Task: estimate the GGA-PBEsol result for ordered LaCuAl$_{0.5}$Ga$_{2.5}$ (Amm2).
Answer: calculated band gap 0.00 eV

Task: estimate the HSE result for K$_{2}$CaSe$_{2}$ (P$\bar{3}$m1) (+1.6% (10$\bar{1}$0) biaxial strain, out-of-plane dimension fixed).
Answer: mean distance to the nearest neighbour 3.108 Å, shortest distance from Ca to its first shell of neighbours 3.143 Å and longest distance from Ca to its first shell of neighbours 3.188 Å

Q: What does HSE06+D3(BJ) give for TaZr$_{2}$S$_{5}$Te (Cm) (ε$_{biax}$ = +1% in the (001) plane)?
A: The calculated band gap is 0.00 eV.

Task: estimate the HISS result for HfCrNaTe$_{4}$ (Cm) (collinear AFM, moments changing sign from one (001) plane to the next) (remark: doubtful: it includes the strain energy of another functional's geometry).
Answer: energy relative to the ferromagnetic start -14.61 meV per Cr atom

Task: estimate the BEEF-vdW result for AlLiAuSc (F$\bar{4}$3m) (remark: doubtful: the gap is so narrow that the bands may be inverted).
Answer: hole mass (harmonic mean over directions) 0.406 m_e

Task: estimate the MS2 result for Au$_{3}$ZrS$_{4}$ (P$\bar{4}$3m).
Answer: volume 25.8 Å³ per atom

Task: estimate the rVV10 result for C$_{26}$H$_{34}$N$_{4}$ (P$\bar{1}$) (at 3 GPa) (remark: doubtful: the cell isn't fully relaxed).
Answer: calculated smallest direct gap 1.352 eV

Task: estimate the r²SCAN result for RhAuGeS$_{4}$ (Imma) (ε$_{biax}$ = -1.5% in the (100) plane).
Answer: energy relative to the unstrained cell 4.904 meV/atom and mean in-plane stress, positive in tension -2.783 GPa

Q: What does MS-PBEl give for InTi$_{5}$ (Cmmm)?
A: The formation energy is -0.12 eV per atom.

Q: What does SevenNet-0 (machine-learned potential) give for Mo12IrRh3 (Fm-3)?
A: The formation energy is -0.17 eV per atom.

Q: What does GGA-PBEsol give for Al$_{4}$GaBP$_{6}$ (Cm) ([010] axis strained by +3%, remaining dimensions unchanged)?
A: The hole mass (harmonic mean over directions) is 0.368 m_e, the energy relative to the unstrained cell is 7.911 meV/atom and the uniaxial stress, positive in tension is 4.432 GPa.

Task: estimate the PET-OMat-S (machine-learned potential) result for BiLa$_{4}$As$_{2}$Te (P2/m).
Answer: volume 32.4 Å³ per atom